## hexagonal YbPt5 [P6/mmm], uniaxial [0001] strain of +2.4%
PBEsol results
remark: doubtful: two programs disagree under PBEsol
DOS near EF (about ±0.2 eV): 0.614 states/eV per atom
strain energy Es: 10.27 meV atom⁻¹

## Ti2GaC MAX phase, uniaxial ε_[0001] = +2.4%, ε⊥ = 0
r2SCAN results
DOS near EF (about ±0.2 eV): 0.322 states/eV per atom
strain energy Es: 6.551 meV atom⁻¹
stress along the uniaxial loading direction (positive for tension): 6.452 GPa